When the (110) facet of Pd$_4$Pt$_5$Rh [#123] (t$_{film}$ = 7.8 Å) is calculated with PBEsol, the average DOS within approximately ±0.2 eV of the Fermi level is 1.802 states/eV per atom.
We ran BLYP on the (111) facet of Pb$_3$Yb [#221] (t$_{film}$ = 5.6 Å) (remark: doubtful) and found that its average DOS within approximately ±0.2 eV of the Fermi level is 0.628 states/eV per atom.
When a sheet of TcCl3 [C2/m] (3 layers) is calculated with rVV10, the average DOS within approximately ±0.2 eV of the Fermi level is 1.166 states/eV per atom.
When the (100) facet of Hf$_5$In$_2$Nb [#139] (t$_{film}$ = 10.8 Å) is calculated with HSE06, the average DOS within approximately ±0.2 eV of the Fermi level is 0.709 states/eV per atom.
We ran mBEEF on the (101) surface of Hf4FeSi [P4/mcc] (8.2 Å film) and found that its average DOS within approximately ±0.2 eV of the Fermi level is 1.016 states/eV per atom.
When the (10-10) facet of AlPtU [#189] (t$_{film}$ = 5.9 Å) is calculated with PBEsol+SOC (remark: doubtful: the cells may be in different spin or electronic states, so their differences needn't come from the stated change), the average DOS within approximately ±0.2 eV of the Fermi level is 2.152 states/eV per atom, the largest local spin magnetic moment μ$_{spin}$ is 2.084 Bohr magnetons and the largest absolute orbital contribution to an atom's magnetic moment is 2.829 Bohr magnetons.
We ran HSE06 on a (100) film of CaZn2GaAl (about 10 Å thick ({100} on the underlying tetragonal axes), with Cd for the outermost Al) and found that its average DOS within approximately ±0.2 eV of the Fermi level is 0.413 states/eV per atom.
When a (001)-cut slab of PdRh$_4$ (approximately 14 Å thick, {110} in cubic notation, with platinum replacing the outermost rhodium) is calculated with PBEsol, the average DOS within approximately ±0.2 eV of the Fermi level is 1.715 states/eV per atom.